- near-interfacial H_i defect in an a-Al2O3/a-InGaZn4O7 stack, 2.2 Å from interface 1 in a-InGaZn4O7, bonded to 1 O for q = +1 and to 2 Ga for q = -1: TASK (remark: one site in one model; one charge is only metastable; the glass itself may hold the carrier; the same calculation in HSE06 missed its lab check) defect level (+1/-1) above E_V of a-InGaZn4O7 2.71 eV
- near-interfacial H_i defect in an a-HfO2/a-InGaZn4O7 stack, 6.4 Å from interface 2 in a-InGaZn4O7, bonded to 1 O for q = +1 and to 1 Ga for q = -1: r²SCAN (remark: one site in one model; one charge is only metastable; the same calculation in HSE06 missed its lab check) defect level (+1/0) above E_V of a-InGaZn4O7 4.35 eV, defect level (+1/-1) above E_V of a-InGaZn4O7 2.61 eV